Simulation summary

Q: What does PBEsol give for NbMo (space group Pm$\bar{3}$m, no. 221) (-1% uniaxial strain along [110])?
A: The density is 9.672 g/cm³, the mean distance to the nearest neighbour is 2.747 Å, the shortest distance from Nb to its first shell of neighbours is 2.747 Å, the longest distance from Nb to its first shell of neighbours is 2.776 Å and the mean transverse strain is 0.352 %.